First-principles data

Q: What does HSE give for Mg3TiRh4 in P4/mmm (+3.6% uniaxial strain along [001])?
A: The DOS within ~0.2 eV of EF is 0.261 states/eV per atom.

Q: What does r²SCAN give for ZnSbAs in P3m1, No. 156?
A: The DOS within ~0.2 eV of EF is 0.365 states/eV per atom.

Task: estimate the rev-vdW-DF2 result for Co4Ni4N in I4/mmm, No. 139 (uniaxial strain ε = +2.4% along [001]).
Answer: DOS within ~0.2 eV of EF 1.449 states/eV per atom, spin polarisation in the vicinity of the Fermi level -60.64 % and maximum atom-resolved spin moment 1.202 Bohr magnetons

Task: estimate the r²SCAN result for Co5Ir in P4/mmm, No. 123.
Answer: DOS within ~0.2 eV of EF 0.850 states/eV per atom, spin polarisation in the vicinity of the Fermi level -56.13 % and maximum atom-resolved spin moment 1.980 Bohr magnetons

Q: What does HSE give for Ge2Te in Cmcm?
A: The DOS within ~0.2 eV of EF is 0.073 states/eV per atom.

Q: What does r²SCAN give for Pd5SnPb in P4/mmm (-0.5% uniaxial strain along [001])?
A: The DOS within ~0.2 eV of EF is 0.248 states/eV per atom, the total energy per atom referenced to zero strain is 0.115 meV/atom and the uniaxial stress (+ tensile, − compressive) is -0.411 GPa.

Task: estimate the BEEF-vdW result for MgLa2 in I4/mmm, No. 139 (at p = 3 GPa).
Answer: DOS within ~0.2 eV of EF 1.216 states/eV per atom and average band velocity magnitude at EF 3.310 10⁵ m/s

Q: What does GGA-PBEsol give for VNiSi3 in P2/m, No. 10 (using the HfNiSi3 cell parameters)?
A: The DOS within ~0.2 eV of EF is 0.578 states/eV per atom, the spin polarisation in the vicinity of the Fermi level is 56.92 % and the maximum atom-resolved spin moment is 1.350 Bohr magnetons.

Q: What does r²SCAN give for TiMnAs in P-62m, No. 189 (↑↑↓ spin order)?
A: The DOS within ~0.2 eV of EF is 0.571 states/eV per atom, the spin polarisation in the vicinity of the Fermi level is -2.96 % and the maximum atom-resolved spin moment is 3.146 Bohr magnetons.

Q: What does rev-vdW-DF2 give for AgNbS3 in P21/m, No. 11?
A: The DOS within ~0.2 eV of EF is 0.122 states/eV per atom.

Task: estimate the r²SCAN result for BaCu4As2 in R-3m, No. 166 ((0001) plane strained biaxially by +0.8%).
Answer: DOS within ~0.2 eV of EF 0.199 states/eV per atom, total energy per atom referenced to zero strain 1.118 meV/atom and direction-averaged in-plane stress σip (positive for tension) 1.477 GPa

Q: What does GGA-PBEsol give for CuSiP2 in I-42d, No. 122?
A: The DOS within ~0.2 eV of EF is 0.535 states/eV per atom.

Task: estimate the GGA-PBEsol result for CaCuSb2 in P4/nmm, No. 129.
Answer: DOS within ~0.2 eV of EF 0.426 states/eV per atom

Q: What does WC give for Pb2CdH6 in I4/mmm, No. 139?
A: The DOS within ~0.2 eV of EF is 0.117 states/eV per atom.

Q: What does optB88-vdW give for AgCo4Ni3 in P3m1, No. 156 (-2.25% biaxial (0001) strain at constant perpendicular cell length)?
A: The DOS within ~0.2 eV of EF is 0.992 states/eV per atom, the spin polarisation in the vicinity of the Fermi level is -65.44 % and the maximum atom-resolved spin moment is 1.611 Bohr magnetons.

Q: What does DFT-LDA give for NaLa2Se3 in P-3m1, No. 164?
A: The DOS within ~0.2 eV of EF is 0.330 states/eV per atom.